Computed values

Formula  Space group  Case  Functional  Result  experimental value
ScCrB4  Pbam  -  r²SCAN  volume 9.0 Å³ per atom  -
neodymium orthoantimonate (NdSbO4)  No. 14  -  r²SCAN+rVV10  volume 13.2 Å³ per atom  -
KHSO4  P21/m  -  HSE06  computed E_g^dir 7.68 eV  -
Sc2BrCl2  No. 12  -  r²SCAN  density ρ 3.08 g/cm3; signed distance to the hull of all other phases (positive above) 39 meV per atom; E_coh 4.26 eV atom⁻¹  -
PdNiLa2  No. 38  ISPIN = 1  r²SCAN  volume 24.3 Å³ per atom  -
Be5Cl6F4  I-4  -  r²SCAN  heat of formation -2.38 eV atom⁻¹  -
Ga2Be3B2S9  No. 9  -  HSE06  computed E_g^dir 4.07 eV  -
SnNbCo2  No. 139  -  r²SCAN  net magnetic moment μ 0.50 Bohr magnetons per atom  SnNbCo2 (Fm-3m): saturation moment per atom = 0.172 μB
PbMnBa  No. 129  -  r²SCAN with spin-orbit coupling in second variation  orbital contribution μ_L to the moment of the most magnetic atom in r²SCAN 0.037 μB  -
chromium dinitride (CrN2)  No. 194  -  r²SCAN  density ρ 5.69 g/cm3; signed distance to the hull of all other phases (positive above) 235 meV per atom; E_coh 4.70 eV atom⁻¹  -
Ga2MnKO5  No. 12  -  r²SCAN+U  heat of formation -2.04 eV atom⁻¹  -
ScCuSe2  No. 156  -  HSE06  computed E_g^dir 2.26 eV  -